YZrIr2Ga4 (Amm2) by DFT-r2SCAN → real part of the dielectric function at 633 nm 0.54, ε2 at 633 nm 18
terbium palladium germanide TbPd2Ge (Pnma) by DFT-r2SCAN → real part of the dielectric function at 633 nm 2.8, ε2 at 633 nm 24
yttrium rhodium palladium germanide Y2RhPd3Ge4 (P-4m2) by DFT-r2SCAN → 4d-projected local density of states at the Fermi level per eV per yttrium atom 0.76, 4d-projected local density of states at the Fermi level per eV per rhodium atom 0.82, 4d-projected local density of states at the Fermi level per eV per palladium atom 0.27, 4s-projected local density of states at the Fermi level per eV per germanium atom 0.053, 4p-projected local density of states at the Fermi level per eV per germanium atom 0.39
NiPdPtGa intermetallic (Pmmm) by DFT-r2SCAN → total DOS at the Fermi energy calculated with SOC 0.58 per eV per atom
Ba4Ru3O10 (I4/mmm) by DFT-r2SCAN → 5p orbital population per Ba atom (occupied states) 5.9, centroid of the occupied Ba 5p PDOS (EF = 0) -12.15 eV, 4d orbital population per Ru atom (occupied states) 5.9, centroid of the occupied Ru 4d PDOS (EF = 0) -3.96 eV, 2p orbital population per O atom (occupied states) 5.0, centroid of the occupied O 2p PDOS (EF = 0) -3.97 eV
ruthenium antimonide RuSb (Pnma) by DFT-r2SCAN → interband contribution to ε2 at 0.5 eV 24, interband contribution to ε2 at 0.75 eV 17, interband contribution to ε2 at 1 eV 15, interband contribution to ε2 at 1.25 eV 15, interband contribution to ε2 at 1.5 eV 13, interband contribution to ε2 at 2 eV 19
calcium nickel palladium germanide Ca2Ni3PdGe4 (P-4m2) by DFT-r2SCAN → interband contribution to ε2 at 0.5 eV 75, interband contribution to ε2 at 0.75 eV 55, interband contribution to ε2 at 1 eV 39, interband contribution to ε2 at 1.25 eV 26, interband contribution to ε2 at 1.5 eV 19, interband contribution to ε2 at 2 eV 10
C9H15BN8 (P-1) by r2SCAN+rVV10 → K0 13 GPa
La4Sn3 (I-43d) by DFT-r2SCAN → atomic volume 34.1 A^3/atom
RbClF2 (P6_3/mmc) by DFT-r2SCAN → me* (∥ ab) 2.3 m_0, me*[001] 1.0 m_0
PdAu2Bi4 intermetallic (C2/m) by r2SCAN+rVV10 → single-crystal elastic constant C44 20.2 GPa, single-crystal elastic constant C55 24.1 GPa, single-crystal elastic constant C66 20.8 GPa, single-crystal elastic constant C15 -12.6 GPa, single-crystal elastic constant C25 -2.3 GPa, single-crystal elastic constant C35 1.2 GPa
TiMnRuAl intermetallic (F-43m) by DFT-r2SCAN → magnetic moment 0.00 μ_B/atom